Simulation summary

ordered CdGeSb0.5As1.5 [C2], (001) surface; r²SCAN+rVV10; surface formation energy: 0.68 J/m2
GeO4Sr2 [Pna21], lithium interstitial; r²SCAN, against HSE06's band edges; depth of the donor charge transition level from the CBM: 0.98 eV; energy separation between the deepest defect level and the nearest band edge: 0.98 eV